Computed values

lanthanum cobalt telluride (La₅Co₂Te) in Fmmm, substitutional Se on the Te site, sublattice concentration 1/4 / HSE06 (remark: doubtful: this method may have relaxed the cell to another structure than the given one) / DOS near EF (about ±0.4 eV): 0.739 states/eV per atom
intermetallic CoCu₂ in P2/m / PBEsol / magnetic moment per atom: 0.54 μB/atom
strontium thorium chloride (SrThCl₆) in R3̄ / PET-OMat-S+D3(BJ) (machine-learned potential) / lowest optical-branch frequency at the BZ center (negative for an imaginary mode): 47.56 cm-1
HfRh₆Ge₃P in P6̄m2 / TM / DOS near EF (about ±0.4 eV): 0.473 states/eV per atom
Rb₂TeSe₂ (110) in Cmc2₁, thickness t = 6.3 Å / HSE06 / average nearest-neighbor distance: 2.911 Å / film thickness measured between the outermost atomic centers: 5.649 Å / shortest interatomic distance d_min: 2.537 Å
KICl₂ in P6₃/mmc, substitutional Rb on the K site, sublattice concentration 1/8 / r2SCAN / substitutional energy: -0.03 eV
GaAl₅P₅As in Pm / HSE06 / calculated widest band gap in the vicinity of the Fermi level: 2.133 eV / calculated occupied-unoccupied gap: 2.133 eV
YPt6Ga in P4/mmm / HLE17 / DOS near EF (about ±0.4 eV): 0.560 states/eV per atom